MoS2, 6 layers, AbA/CaC/BcB/CaC/AbA/BcB stacking, stacking written from the bottom layer up, anion sites capitalized
functional: HSE06-D3(BJ) on r2SCAN+rVV10 geometries
remark: not checked against measurements
electrostatic potential step (vacuum above minus below): -51.5 mV
out-of-plane 2D polarization (positive upward): -0.456 pC/m

a bilayer of GaSe-type GaInS2 (S-Ga-In-S from the bottom) on PtSe2 in AbC CaaC stacking, sites lettered from the bottom, anions in capitals, strained to a common lattice
functional: HSE06-D3(BJ) on r2SCAN+rVV10 geometries
remark: not checked against measurements
electrostatic potential step (vacuum above minus below): -376.0 mV

a parallel bilayer of CdI2-type ZnBr2 on GaSe in AbbA AbC stacking, sites lettered from the bottom, anions in capitals, strained to a common lattice
functional: rev-vdW-DF2
remark: not checked against measurements
electrostatic potential step (vacuum above minus below): 25.8 mV

HfSe2-supported ZrSSe layer (S-Zr-Se upward) in AbC CaB registry, site order bottom to top, uppercase = anion, coherently strained layers
functional: rev-vdW-DF2
remark: not checked against measurements
electrostatic potential step (vacuum above minus below): -97.1 mV

a bilayer of MoSiGeN4 (N-Si-N-Mo-N-Ge-N from the bottom) on MoSi2N4 in AbBcBbA CaAbAaC stacking, sites lettered from the bottom, anions in capitals, strained to a common lattice
functional: HSE06-D3(BJ) on r2SCAN+rVV10 geometries
remark: not checked against measurements
electrostatic potential step (vacuum above minus below): -726.4 mV

bilayer of GaSe-type GaInS2 (S-Ga-In-S from the bottom) on GaSe in AbbA CaaC stacking, site order bottom to top, uppercase = anion, coherently strained layers
functional: HSE06-D3(BJ) on r2SCAN+rVV10 geometries
remark: not checked against measurements
electrostatic potential step (vacuum above minus below): -404.8 mV

a 3-layer stack of α-In2Se3-type In2S3 (fourfold side down) in AbBcA BcCaB CaAbC stacking, sites lettered from the bottom, anions in capitals
functional: DFT (LDA)
remark: not checked against measurements; rough, as the gap is nearly or fully closed
electrostatic potential step (vacuum above minus below): -2932.7 mV
out-of-plane 2D polarization (positive upward): -25.967 pC/m

monolayer SnSSe on monolayer SnSe2, Se-Sn-S from the bottom, in AbC BcA stacking, site order bottom to top, uppercase = anion, coherently strained layers
functional: HSE06-D3(BJ) on r2SCAN+rVV10 geometries
remark: not checked against measurements
electrostatic potential step (vacuum above minus below): -316.8 mV

PtSSe/HfS2 van der Waals bilayer midway between AbC AcB and AbC BaC stacking, upper PtSSe layer with S facing HfS2, Se facing vacuum and Pt in between, site order bottom to top, uppercase = anion, coherently strained layers
functional: rev-vdW-DF2
remark: not checked against measurements
electrostatic potential step (vacuum above minus below): 613.2 mV

parallel two-layer stack with SnSe2 (AbC) below and MgBr2 (BcA) above, site order bottom to top, uppercase = anion, coherently strained layers
functional: rev-vdW-DF2
remark: not checked against measurements
electrostatic potential step (vacuum above minus below): 124.9 mV
interlayer shear mode of rigid layers: 13.2 cm-1
interlayer breathing mode of rigid layers: 28.3 cm-1

bilayer of GaSe-type Ga2SSe (Se-Ga-Ga-S from the bottom) on PtSe2 in AbC BccB stacking, site order bottom to top, uppercase = anion, coherently strained layers
functional: rev-vdW-DF2
remark: not checked against measurements
electrostatic potential step (vacuum above minus below): -129.3 mV
interlayer shear mode of rigid layers: 13.3 cm-1
interlayer breathing mode of rigid layers: 26.8 cm-1

AbC CbA-stacked antiparallel heterobilayer of MgCl2 (top) and PtSe2 (bottom), site order bottom to top, uppercase = anion, coherently strained layers
functional: HSE06-D3(BJ) on r2SCAN+rVV10 geometries
remark: not checked against measurements
electrostatic potential step (vacuum above minus below): 75.7 mV

a parallel bilayer of GaSe-type AlSe on SnS2 in AbC CaaC stacking, sites lettered from the bottom, anions in capitals, strained to a common lattice
functional: rev-vdW-DF2
remark: not checked against measurements
electrostatic potential step (vacuum above minus below): 37.1 mV

bilayer of α-In2Se3-type Al2Se3 (fourfold side down) in AbBcA CaAbC stacking, stacking written from the bottom layer up, anion sites capitalized
functional: rev-vdW-DF2
remark: not checked against measurements; rough, as the gap is nearly or fully closed
electrostatic potential step (vacuum above minus below): -3300.0 mV
interlayer shear mode of rigid layers: 12.6 cm-1
interlayer breathing mode of rigid layers: 26.4 cm-1

ZrS2-supported PtSSe layer (Se-Pt-S upward) in AbC AcB registry, site order bottom to top, uppercase = anion, coherently strained layers
functional: rev-vdW-DF2
remark: not checked against measurements
electrostatic potential step (vacuum above minus below): -660.3 mV
interlayer shear mode of rigid layers: 17.4 cm-1
interlayer breathing mode of rigid layers: 35.5 cm-1

a bilayer of MoSSe (Se-Mo-S from the bottom) on MoSSe (S-Mo-Se from the bottom) in AbA BcB stacking, under a vertical pressure of 1 GPa, sites lettered from the bottom, anions in capitals
functional: HSE06-D3(BJ) on r2SCAN+rVV10 geometries
remark: not checked against measurements
electrostatic potential step (vacuum above minus below): -46.6 mV

antiparallel bilayer of GaSe-type AlSe on HfSe2 midway between AbC AccA and AbC BaaB stacking, site order bottom to top, uppercase = anion, coherently strained layers
functional: optB86b-vdW
remark: not checked against measurements
electrostatic potential step (vacuum above minus below): 66.0 mV

bilayer of H-WSeTe (Se-W-Te from the bottom) in AbA AbA stacking, stacking written from the bottom layer up, anion sites capitalized
functional: optB86b-vdW
remark: not checked against measurements
electrostatic potential step (vacuum above minus below): 1272.3 mV

bilayer of GaSe-type GaInTe2 (Te-Ga-In-Te from the bottom) midway between AbbA BaaB and AbbA CbbC stacking, stacking written from the bottom layer up, anion sites capitalized
functional: rev-vdW-DF2
remark: not checked against measurements
electrostatic potential step (vacuum above minus below): -165.8 mV

antiparallel-oriented AlSe-on-ZrS2 heterobilayer (GaSe-type AlSe), AbC-BaaB, site order bottom to top, uppercase = anion, coherently strained layers
functional: HSE06-D3(BJ) on r2SCAN+rVV10 geometries
remark: not checked against measurements
electrostatic potential step (vacuum above minus below): 4.7 mV

PtSSe on SnS2 with the Se plane at the interface (Se-Pt-S upward), AbC AbC stacking, site order bottom to top, uppercase = anion, coherently strained layers
functional: HSE06-D3(BJ) on r2SCAN+rVV10 geometries
remark: not checked against measurements
electrostatic potential step (vacuum above minus below): -850.8 mV

a parallel bilayer of CdCl2 on ZrSe2 in AbC AbC stacking, sites lettered from the bottom, anions in capitals, strained to a common lattice
functional: HSE06-D3(BJ) on r2SCAN+rVV10 geometries
remark: not checked against measurements
electrostatic potential step (vacuum above minus below): 54.0 mV